compound & symmetry & case & observed & method & remark & result \\
\hline
tetragonal TiV$_3$ & No. 123 & - & - & PBEsol & - & volume 13.7 Å3/atom \\
trigonal AgH$_6$K$_2$Rh & No. 164 & constrained to the Rb$_2$AgRhH$_6$ lattice & - & HISS & without LO-TO splitting & highest optical phonon frequency at Γ 1880 cm⁻¹ \\
trigonal GaSc$_3$Zn$_2$ & No. 164 & ε$_{biax}$ = +0.8% in the (0001) plane & - & PBEsol & - & calculated band gap 0.00 eV \\
tetragonal CuN$_2$S$_2$Y$_3$ & No. 115 & - & - & r2SCAN & without LO-TO splitting & highest optical phonon frequency at Γ 510 cm⁻¹ \\
monoclinic Si$_2$Zr & No. 11 & - & Si2Zr (phase not stated): band gap = 0 eV (metallic, no gap) & HISS+SOC & - & calculated band gap 0.00 eV \\
tetragonal In$_4$NiPd & No. 123 & - & - & PBEsol & - & bulk elastic modulus 92 GPa \\
tetragonal ordered IrIn$_{0.5}$Ga$_{0.5}$ & No. 123 & - & - & LDA (VWN) & doubtful & average Fermi velocity 7.645 10⁵ m/s \\
tetragonal AgBaNaSe$_4$V & No. 82 & - & - & HISS & - & magnetic moment per atom 0.12 μB per atom \\